{"formula": "cobalt monosilicide", "sg": "P2_13", "case": "free-standing (111) nanofilm (thickness 0.76 nm), 12 atomic layers, inequivalent faces, top face Co-terminated and cut 0.71 Å above the next Si layer, with an ordered N overlayer of 3 atoms/nm² on the top face", "xc": "RPBE on rescaled r2SCAN geometries", "remark": "this method missed its lab check on elements' work functions", "average work function of the top and bottom surfaces [eV]": 5.01}
{"formula": "Al2Sc", "sg": "Fd-3m", "case": "free-standing (110) nanofilm (thickness 1.69 nm), 13 atomic layers, symmetric Al termination", "xc": "RPBE on rescaled r2SCAN geometries", "remark": "this method missed its lab check on elements' work functions", "work function [eV]": 4.25}
{"formula": "initially bare ZrN(100), after adsorbing 19.1 F per nm²", "case": "0.84 nm² cell", "xc": "rev-vdW-DF2//r2SCAN+rVV10", "remark": "a rebuilt layer, which a real surface needn't reach; the slab may be too thin", "work function Φ [eV]": 6.75, "work function shift with respect to the unmodified surface [eV]": 4.03}
{"formula": "OsAl", "sg": "Pm-3m", "case": "free-standing 0.48 nm diameter [100] nanowire, 4 atoms per repeat, as Al2Os2", "xc": "PBEsol on rescaled r2SCAN geometries", "remark": "this method missed its lab check on elements' work functions", "work function [eV]": 4.23}
{"formula": "Nb3Al", "sg": "Pm-3n", "case": "free-standing 0.49 nm thick (111) film, 7 atomic layers, both faces Al-terminated", "xc": "r2SCAN meta-GGA", "remark": "this method missed its lab check on elements' work functions", "work function [eV]": 3.77}
{"formula": "cobalt disilicide", "sg": "Fm-3m", "case": "freestanding [110]-oriented nanowire, 1.94 nm in diameter,, 89 atoms per unit cell, composition Co30Si59", "xc": "RPBE on rescaled r2SCAN geometries", "remark": "this method missed its lab check on elements' work functions", "work function [eV]": 4.54}
{"formula": "S-covered Au(100) at a coverage of 5.9 S atoms/nm², starting from the clean surface", "case": "periodic surface cell, 1.34 nm² in area", "xc": "RPBE//r2SCAN+rVV10", "remark": "a rebuilt layer, which a real surface needn't reach; r2SCAN+rVV10 missed its lab check on level shifts", "work function Φ [eV]": 5.32, "work function shift with respect to the unmodified surface [eV]": 0.47}
{"formula": "ditantalum silicide", "sg": "I4/mcm", "case": "freestanding [100]-oriented nanowire, 0.83 nm in diameter,, 21 atoms per unit cell, composition Ta14Si7", "xc": "r2SCAN meta-GGA", "remark": "this method missed its lab check on elements' work functions; magnetic here, unlike the bulk, perhaps spuriously", "work function [eV]": 3.69}
{"formula": "initially bare Ru(10-10), after adsorbing 1.1 Br per nm²", "case": "0.92 nm² cell", "xc": "rev-vdW-DF2//r2SCAN+rVV10", "remark": "r2SCAN+rVV10 missed its lab check on level shifts; r2SCAN+rVV10's magnetism here may be an artefact", "work function Φ [eV]": 5.09, "work function shift with respect to the unmodified surface [eV]": 0.08}
{"formula": "an adlayer of C2H4 on Rh(100)", "case": "1.16 nm² cell", "xc": "rev-vdW-DF2", "remark": "at best metastable in rev-vdW-DF2; a forced packing, past saturation", "work function for an areal density of 7.7 adsorbates per nm² [eV]": 3.91, "Bader net charge per adsorbed species (mean) at 7.7/nm² [e]": -0.19}
{"formula": "S-adsorbed TiN(100) (θ = 2.8 S/nm², initially adsorbate-free surface)", "case": "periodic surface cell, 0.71 nm² in area", "xc": "r2SCAN+rVV10", "remark": "a rebuilt layer, which a real surface needn't reach", "work function Φ [eV]": 5.81, "work function shift with respect to the unmodified surface [eV]": 3.01}
{"formula": "Os2Al3", "sg": "I4/mmm", "case": "free-standing 1.27 nm thick (101) film, 21 atomic layers, both faces Al-terminated and cut 0.59 Å above the next Al layer", "xc": "RPBE on rescaled r2SCAN geometries", "remark": "this method missed its lab check on elements' work functions", "work function [eV]": 3.85}
{"formula": "molybdenum phosphide", "sg": "P-6m2", "case": "free-standing (11-20) nanofilm (thickness 1.13 nm), 7-atomic-layer slab, ordered N adsorption on the top side at a coverage of 5.6 × 10¹⁴ atoms/cm²", "xc": "PBEsol on rescaled r2SCAN geometries", "remark": "this method missed its lab check on elements' work functions", "average work function of the top and bottom surfaces [eV]": 4.88}
{"formula": "initially bare Cu(100), after adsorbing 11.8 S per nm²", "case": "1.01 nm² cell", "xc": "RPBE//r2SCAN+rVV10", "remark": "a rebuilt layer, which a real surface needn't reach; r2SCAN+rVV10 missed its lab check on level shifts", "work function Φ [eV]": 5.12, "work function shift with respect to the unmodified surface [eV]": 0.78}